## Ag2HgSiSe3S [Cm]
r2SCAN+rVV10 results
m_h* (∥ b): 0.59 m_e
valence-band hole effective mass at an angle of 14° to a: 0.70 m_e
hole effective mass m_h* at 14° from the (001) normal: 3.1 m_e

## Zr3Ni8Cu intermetallic [R3m]
r²SCAN results
per-atom electron population of the occupied Zr(4d) states: 3.2
occupied Zr 4d band center relative to the Fermi level: -2.81 eV
per-atom electron population of the occupied Ni(3d) states: 8.8
occupied Ni 3d band center relative to the Fermi level: -2.21 eV
per-atom electron population of the occupied Cu(3d) states: 9.7
occupied Cu 3d band center relative to the Fermi level: -3.00 eV

## MgCu2Zn6 intermetallic [Immm]
r²SCAN results
reflectivity for light of wavelength 450 nm: 72 %
reflectivity for light of wavelength 550 nm: 70 %
reflectivity for light of wavelength 633 nm: 68 %
reflectivity for light of wavelength 650 nm: 68 %

## CuAu-ordered InAlAs2 [P-4m2]
r2SCAN+rVV10 results
K/μ: 1.93
longitudinal wave speed c_L: 4.91 km s⁻¹
v_t: 2.72 km s⁻¹
v_m: 3.03 km s⁻¹
Debye temp.: 307 K
minimal lattice thermal conductivity (k_min): 0.67 W m⁻¹ K⁻¹

## yttrium cobalt silicide (Y3Co3Si7) [Amm2]
r²SCAN results
remark: metallic, and in good metals electrons carry most of the heat
electronic heat conductivity λ_e at 300 K by the Wiedemann–Franz–Lorenz law: 9.7 W m⁻¹ K⁻¹
K/μ: 2.08
longitudinal wave speed c_L: 6.51 km s⁻¹
v_t: 3.53 km s⁻¹
v_m: 3.94 km s⁻¹
Debye temp.: 467 K
minimal lattice thermal conductivity (k_min): 1.2 W m⁻¹ K⁻¹

## strontium palladium phosphide (SrPdP) [P2_13]
r²SCAN results
calculated band gap E_g: 0.00 eV

## ErPdSn [P-62m]
r²SCAN results
mean atoms-in-molecules (AIM) basin volume for Er: 16.2 Å³
mean atoms-in-molecules (AIM) basin volume for Pd: 23.4 Å³
mean atoms-in-molecules (AIM) basin volume for Sn: 24.0 Å³

## sodium cobalt manganese selenide (NaCoMnSe3) [P2_1/m]
HSE results
calculated minimum vertical gap between the valence and conduction bands: 1.09 eV